Calculated properties

Within DD-r2SCANH, Sc2InYN4 (space group Cmmm) is found to have a calculated band gap of 1.8 eV.
Within TM, Ba3ZnN2O (space group P4/mmm) is found to have an enthalpy of formation of -1.1 eV atom⁻¹.